DFT results

When the vapor-phase abstraction reaction between CuCl and SiCl3 that yields a free Cu atom and SiCl4 is calculated with ωB97M-V//ωB97X-D3(BJ) (remark: this method missed its lab check on transition metals' reaction enthalpies), the reaction enthalpy ΔHr (298 K) is -93.4 kJ/mol, the free enthalpy of reaction ΔrG at 100 °C and 1 bar is -71.1 kJ/mol, the free enthalpy of reaction ΔrG at 200 °C and 1 bar is -65.2 kJ/mol, the free enthalpy of reaction ΔrG at 300 °C and 1 bar is -59.4 kJ/mol and the free enthalpy of reaction ΔrG at 400 °C and 1 bar is -53.7 kJ/mol. We ran HSE06 ΔSCF on an O atom (bonded to 4 Zr at 2.16 to 2.34 Å; 2.4 Å into the monoclinic ZrO2 from the interface) in a stack of amorphous SiO2 with a monoclinic ZrO2(001) overlayer (remark: atoms' shifts narrowly missed their lab check; one small model of the interface) and found that its ΔEB(O 1s) relative to the average inside monoclinic ZrO2 is 0.24 eV. When WCl6 on an initially clean (110) surface of RuAl (intact molecule, surface coverage 1.00 nm^-2) is calculated with vdW-DF2 (remark: at best metastable, as a reacted form is lower in r2SCAN+rVV10), the shortest bond length between an Cl atom of the adsorbate and an Ru atom of the surface is 2.55 Å. We ran HSE06 ΔSCF on r2SCAN geometries on O_i in hexagonal GaN (charge -2, atom: Ga with 1 O at 1.89 Å and 4 N at 2.02 to 2.05 Å, 1.9 Å from the defect) (remark: such values missed their lab check, which had only other elements) and found that its Ga 2p core-electron binding energy shift (ΔCEBE) relative to the pristine lattice is -1.36 eV. We ran rev-vdW-DF2 on the band of the antisymmetric Si-C stretch of CH3 bonded to Si (mixed with the rock of CH3 bonded to Si; one mode per cell) at the reacting site after the step O-H* + SiMe3(NMe2) → O-SiMe3* + HNMe2 on hydroxylated MgO(111), with 13.1 bridging OH per nm² (in-plane cell area of 0.9 nm²) (remark: such values missed their lab check in r2SCAN+rVV10; the product may have lower forms) and found that its harmonic vibrational wavenumber ν̃ is 634 cm^-1. When the aqueous conversion of [Zn(C2H3O2)(H2O)5]⁺ (octahedral, singlet, ligand bound by 1 carboxyl O) to [Zn(C2H3O2)(H2O)3]⁺ (trigonal bipyramidal, singlet, ligand bound by 2 carboxyl O) (balanced by liquid water; ligand, in any protonation state: acetate) is calculated with PBE0-D3(BJ)/SMD//B3LYP-D4 with no outer waters (remark: not checked against measurements), the ΔG⦵ at 25 °C is 6.3 kJ/mol. When a C atom (in C7H9Ru; bonded to 3 C and Ru) of the adsorbed product of the step N-H* + Ru(EtCp)2 → N-Ru(EtCp)* + EtCpH on β-Si3N4(0001) slab terminated by 6.0 NH2 and 6.0 NH per square nanometer of surface (adsorbate coverage of 0.67 per nm²) is calculated with r2SCAN on r2SCAN+rVV10 geometries (remark: the product may have lower forms), the Q_Bader of C (ground state) is -0.08 e, the Bader charge on C in the core-hole state, including the charge of the hole is -1.16 e and the change in adsorbate Bader electron population from the ground state to the core-hole state (overestimates electron transfer) is 0.28. When the gas-phase oxidative addition IrCp + H2 → IrH2Cp is calculated with ωB97M-V//ωB97X-D3(BJ) (remark: this method missed its lab check on transition metals' reaction enthalpies; strong spin-orbit coupling is left out), the reaction enthalpy ΔHr (298 K) is -256.9 kJ/mol, the free enthalpy of reaction ΔrG at 100 °C and 1 bar is -205.5 kJ/mol, the free enthalpy of reaction ΔrG at 200 °C and 1 bar is -191.7 kJ/mol, the free enthalpy of reaction ΔrG at 300 °C and 1 bar is -177.8 kJ/mol and the free enthalpy of reaction ΔrG at 400 °C and 1 bar is -163.8 kJ/mol. We ran r²SCAN on an O atom (bonded to 2 In and 1 Ga at 1.82 to 2.15 Å) in amorphous phase of In-Ga-Zn-O with 3:1:2 cation stoichiometry (pristine, quenched model 3) (remark: such values missed their lab check; a learned potential made the glass) and found that its ¹⁷O quadrupole coupling C_Q (eQV_zz/h) is 4.42 MHz and its electric field gradient asymmetry parameter is 0.23. When the gas-phase dissociative ionization e⁻ + CF3SO3H → CF2SO2OH + F⁺ + 2 e⁻ (parent molecule: trifluoromethanesulfonic acid) is calculated with ωB97M-V//ωB97X-D3(BJ) (remark: not checked against measurements), the thermochemical onset at 0 K is 22.68 eV. When splitting of chemisorbed AlBrI into adsorbed AlBr and an iodine adatom on Al-terminated Al3Ti(110) is calculated with rev-vdW-DF2, the length of the breaking Al-I bond in the transition state is 3.33 Å, the abs(ν_imag) at the TS, rigid slab is 25 cm^-1, the total net Bader charge of the adsorbed species in the TS geometry is -0.83 e and the zero-point energy correction to the forward activation energy is -0.01 eV. When the transfer of one N(CH3)2 group from adsorbed Ta(N(CH3)2)4 to the Si-terminated TaSi2(10-12) surface to leave adsorbed Ta(N(CH3)2)3 is calculated with harmonic transition-state theory on RPBE//rev-vdW-DF2, the log10 k_fwd (s⁻¹) at 200 °C is 6.0, the log10 k_fwd (s⁻¹) at 300 °C is 7.2, the log10 k_fwd (s⁻¹) at 400 °C is 8.1 and the log10 of the reverse rate constant in s⁻¹ at 300 °C, per site at unit coverages is -9.2. We ran B3LYP-D4/C-PCM on aqueous Si(OH)2F-F (before any attack on the bond shown by the dash) and found that its r(Si–F_leaving) is 1.599 Å. We ran RPBE//r2SCAN+rVV10 on the reaction Hacac → C5H7O2* + H* (by C-H scission, with the H going to the surface's N; Hacac = acetylacetone (enol)) on clean TiN(100) (A = 1.16 nm² per cell) (remark: not checked against measurements) and found that its reaction energy with the products still adsorbed, referenced to the separated reactants is 0.80 eV. We ran ωB97M(2)//PBE0-D3(BJ) on the gas-phase reaction AlMe2(SiH3) → AlMe(SiH3) + Me (remark: not checked against measurements) and found that its bond strength as the dissociation enthalpy at T = 298 K is 343.6 kJ/mol. When the surface reaction SiH3N(C(CH3)(NCH3))(CH3)(ads) → Me-amd(ads) + SiH3(ads) on NiSi(111) (Ni/Si termination) (Me-amd: N,N'-dimethylacetamidinate) is calculated with rev-vdW-DF2 (remark: not checked against measurements), the ΔEr (each adsorbed species calculated separately) is -0.40 eV.